Calculated properties

According to PBE, In3Sn (space group I4/mmm) has a resistivity times mean free path, ρλ (in the basal plane) of 8.862 10⁻¹⁶ Ω m² and a resistivity times mean free path, ρλ (along c) of 7.687 10⁻¹⁶ Ω m².
At the PBE level, LaSn2Pb (space group P4/mmm) shows a resistivity times mean free path, ρλ (in the basal plane) of 10.80 10⁻¹⁶ Ω m², a resistivity times mean free path, ρλ (along c) of 10.62 10⁻¹⁶ Ω m², an energy of mixing from LaSn3 and LaPb3 in the Pm-3m structure of 7.203 meV/atom, a shear modulus (Hill average) of 24.20 GPa, a Young's modulus (Hill average) of 62.82 GPa and a Poisson's ratio (Hill average) of 0.298.